Task: estimate the r2SCAN result for Sc3SbTe (P4/nmm) (remark: the magnetic order is undecided).
Answer: maximum on-site magnetic moment 0.33 μB, saturation magnetic polarisation Js 0.00 T, abs((N_↑ − N_↓)/(N_↑ + N_↓)) at EF 0.00 % and E(lowest non-FM order) − E(FM) 0.0 meV per magnetic atom